Simulation summary

Ta2CTeS [P3m1] by r2SCAN+rVV10 → NN Ta–C separation 2.21 Å, NN Ta–S separation 2.49 Å, NN Ta–Te separation 2.83 Å
M-type GdTaO4 [C2/c] by r²SCAN → NN Ta–O separation 1.86 Å, NN Gd–O separation 2.33 Å
NaSnGeCl5 [C2/c] by r2SCAN+rVV10 → NN Ge–Cl separation 2.31 Å, NN Sn–Cl separation 2.49 Å, NN Na–Cl separation 2.71 Å
chalcopyrite TlCuS2 by r²SCAN → NN Cu–S separation 2.30 Å, NN Tl–S separation 2.60 Å
Cd2GeSiP4 [I-4] by r²SCAN → NN Si–P separation 2.26 Å, NN Ge–P separation 2.34 Å, NN Cd–P separation 2.56 Å
CaAlSiO4F [C2/c] by r²SCAN → NN Si–O separation 1.63 Å, NN Al–F separation 1.82 Å, NN Ca–F separation 2.28 Å
2H-VS2 [P6_3/mmc] by r2SCAN+rVV10 → NN V–S separation 2.36 Å
Gd3Y13O24 [C2] by r²SCAN → NN Y–O separation 2.25 Å, NN Gd–O separation 2.28 Å
YBiCl6 [C2] by r2SCAN+rVV10 → NN Y–Cl separation 2.64 Å, NN Bi–Cl separation 2.72 Å
CaO by r²SCAN → NN Ca–O separation 2.40 Å
AcHAt2 [R3m] by r2SCAN+rVV10 → NN Ac–H separation 2.55 Å, NN Ac–At separation 3.46 Å
InGaAs2 [I-42d] by r2SCAN+rVV10 → NN Ga–As separation 2.45 Å, NN In–As separation 2.63 Å